DFT results

Compound; Space group; System; Theory; Remark; Result; experimental value
HfTi5C5; C2/m; -; DFT-r2SCAN; -; phonon-limited electrical resistivity at 300 K in the lowest-resistivity direction 23.90 μΩ cm; -
OsSn(2 0 1) surface; P213; -; DFT-r2SCAN; may be polar; specific surface energy 1.00 J/m2; -
BaCu2Sn2; C2/m; -; r²SCAN+rVV10; -; "density 6.98 g/cc; energy relative to competing phases 34 meV per atom; cohesive energy 3.89 eV/atom; DOS(EF) 0.43 per eV per atom"; -
InGa4As5; Imm2; -; r²SCAN+rVV10; -; computed E_gap 0.70 eV; "Ga0.8In0.2As (alloy, F-43m): band gap = 1.13 eV (film, 300 K, direct; epitaxial single crystal on (100) GaAs, n = 1e17-1e18 cm-3, electroreflectance)"
Mn2FeAl4; C2/m; -; DFT-r2SCAN; -; "largest site-resolved magnetic moment 3.10 Bohr magnetons; magnetization 0.00 T; absolute spin polarisation at the Fermi level 0.00 %; E(lowest non-FM order) − E(FM) -49 meV per magnetic atom"; -
Rh3Zn4; I4/mmm; -; DFT-r2SCAN; -; total magnetic moment per atom 0.00 μB/atom; -
SrZnOSe; P63mc; temperature: 600, bands: hse06, carriers: holes, doping: 19; phonons at Γ and the response to a field (r²SCAN+rVV10); -; "static permittivity entered in the AMSET transport calculation 10.1; polar phonon effective energy ħω_eff 36 meV"; -
CaZn2Te3; Cc; -; DFT-HSE06; -; computed E_gap 2.45 eV; -
BiGaSe3; P21/m; -; strained cells' levels (r²SCAN, without spin-orbit coupling); -; conduction-band deformation potential 2.5 eV; -
MgIn2S4; Imma; bands: hse06, direction: fastest, kelvin: 300, field: 100, length: 50; ensemble Monte Carlo (on r²SCAN's valleys corrected by HSE06); -; "maximum electron drift velocity 1.99 10⁷ cm/s; field required for 90% of maximum electron velocity 52 kV/cm; field E_peak of maximum electron drift velocity 71 kV/cm; percentage fall in electron velocity from its maximum on doubling the field 21 %; electron drift velocity vd at E = 100 kV/cm 1.83 10⁷ cm/s; average carrier energy for electrons under a 100 kV/cm applied field 0.530 eV"; -
Ag2HgSnTeS3; Cm; -; DFT-r2SCAN; with spin-orbit coupling; energy relative to competing phases 31 meV per atom; -
Sc5GaTe4; I4/m; -; Eliashberg theory (on r²SCAN's linear response, with PBEsol's spin-orbit correction); -; "γ (r2SCAN, with SOC correction if any) 12.95 mJ/(mol K²); superconducting transition temperature from anisotropic Eliashberg theory in r2SCAN, including any correction for spin-orbit coupling 0.0 K; r2SCAN electron-phonon coupling constant λ including any spin-orbit correction 0.26; r2SCAN-based isotropic Migdal–Eliashberg critical temperature corrected for spin-orbit interaction where applicable 0.0 K; electron–phonon coupling constant times mean square phonon energy 89.4 meV²; r2SCAN logarithmically averaged phonon energy ħω_log, with the spin-orbit coupling correction if any 15.6 meV"; -
Cu3In3O8; P-1; -; r²SCAN+rVV10; -; "density 6.30 g/cc; energy relative to competing phases 222 meV per atom; cohesive energy 4.23 eV/atom"; -
Lu2HgO4; P-3m1; -; DFT-r2SCAN; -; formation energy from the elements -2.86 eV/atom; -
Ba3GaN3; P63/m; -; DFT-r2SCAN; -; "density 5.43 g/cc; energy relative to competing phases -10 meV per atom; cohesive energy 4.03 eV/atom"; -
ZnIn2SnP4; I-4; bands: hse06, direction: fastest, kelvin: 300, field: 100, length: 50, height: 0.5; ensemble Monte Carlo (on r²SCAN's valleys corrected by HSE06, with an input set by hand); with an input chosen by hand; "transient electron drift velocity averaged over the initial 50 nm at 100 kV/cm 4.57 10⁷ cm/s; longitudinal electron mobility (∥ E, Monte Carlo) 4200 cm² V⁻¹ s⁻¹"; -
wurtzite-derived Zn2SbN3; -; start: HSE06; G0W0@HSE06 (with r²SCAN's spin-orbit coupling added); -; "lowest direct QP gap from one-shot GW on HSE06 with spin-orbit interaction included 1.84 eV; difference between the lowest direct and fundamental band gaps (E_dir − Eg) from G₀W₀ on top of HSE06, including SOC 0.00 eV"; -
D022 TaAl3; -; -; DFT-r2SCAN; -; "density 6.95 g/cc; energy relative to competing phases -119 meV per atom; cohesive energy 5.05 eV/atom; DOS(EF) 0.16 per eV per atom"; density = 7.02 g/cm³ (298 K), cohesive energy = 4.79 eV per atom (DO22, derived from heat of formation)
CdBeSe2; Pna21; -; r²SCAN, an upper bound; -; energy barrier for polarization reversal 206.5 meV per atom; -
CuPt-ordered GaAlAs2; -; -; DFT-r2SCAN; -; "aa component of the lattice thermal conductivity tensor at 300 K (BTE with r2SCAN force constants) 46.25 W/(m K); lattice contribution to the thermal conductivity along b at 300 K (Boltzmann transport, r2SCAN meta-GGA) 46.25 W/(m K); κL along c at 300 K (r2SCAN-BTE) 39.22 W/(m K); r2SCAN BTE mean free path Λ50 at 50% thermal conductivity accumulation at 300 K 189.8 nm; directionally averaged lattice thermal conductivity κl at 300 K for a monoisotopic composition (Peierls–Boltzmann equation, r2SCAN) 44.79 W/(m K); Γ_4ph/Γ_total of heat-carrying phonons at 300 K (r2SCAN, BTE) 10.0 %"; Al0.5Ga0.5As (alloy, F-43m): thermal conductivity = 11 W/(m K) (alloy)
Y4AuTe3; Cmmm; -; r²SCAN+rVV10; -; total magnetic moment per atom 0.00 μB/atom; -
monoclinic In2Ge2O7; -; -; DFT-HSE06; or more; HSE06 minimum direct CB1–CB2 splitting near the CBM 3 eV; -
La4CoSn; F-43m; -; DFT-r2SCAN; -; "density 6.86 g/cc; energy relative to competing phases 133 meV per atom; cohesive energy 4.23 eV/atom; DOS(EF) 1.10 per eV per atom"; -
SrPdTeO6; P-31c; -; DFT-HSE06; -; computed direct band gap 3.58 eV; -
BiSbS3; Pnma; -; r²SCAN+rVV10; -; "G 19 GPa; modulus of elasticity 49 GPa"; -
Mg2InPN4; Pmn21; -; DFT-r2SCAN; -; "density 4.37 g/cc; energy relative to competing phases 8 meV per atom; cohesive energy 4.41 eV/atom"; -
Hf2GeAs3; P-4m2; -; DFT-r2SCAN; -; total magnetic moment per atom 0.00 μB/atom; -
epsilon-Ag2V4O11; -; gap: HSE06, wavelength: 589, thickness: 500; r²SCAN+D4; -; computed Kane energy at the minimum direct band gap 0.09 eV; -
Ni2FeGa; Fm-3m; -; DFT-r2SCAN; -; "density 8.69 g/cc; energy relative to competing phases 29 meV per atom; cohesive energy 4.42 eV/atom; DOS(EF) 0.93 per eV per atom"; -
Zn2Si2AsP3; C2; -; AMSET without the carriers' screening of phonons (r²SCAN's bands fitted to HSE06's, with spin-orbit coupling); -; "electron mobility at 600 K (AMSET) 147 cm² V⁻¹ s⁻¹; peak n-type thermoelectric power factor S²σ at 600 K from AMSET 39.8 μW/(cm K²); n-type Seebeck coefficient S (10¹⁹ cm⁻³, 600 K, AMSET) -373 μV/K; peak dimensionless figure of merit for electron carriers at 600 K with an assumed phonon thermal conductivity κph 1.26; μe (AMSET, 600 K, second-best axis) 139 cm² V⁻¹ s⁻¹; Fröhlich scattering rate for electrons in the pristine material at 600 K 26.5 per ps"; -
AuCrO4; P-1; -; r²SCAN+U; -; total magnetic moment per atom 0.00 μB/atom; -
LaMgAg; P-62m; -; DFT-r2SCAN; -; "G 14 GPa; modulus of elasticity 38 GPa"; -